Computed values

DD-RSH-CAM run on cristobalite-like GeSe₂ (I4̄2d), Ba on the Ge site (Ba_Ge) (remark: this charge state isn't settled) finished: d_min(Ba–Se), q = +4 = 3.23 Å, Δr(Ba) from the lattice site, q = +4 = 2.32 Å, d_min(Ba–Se), q = +2 = 3.19 Å, Δr(Ba) from the lattice site, q = +2 = 2.19 Å, d_min(Ba–Se), q = +1 = 3.09 Å, Δr(Ba) from the lattice site, q = +1 = 2.40 Å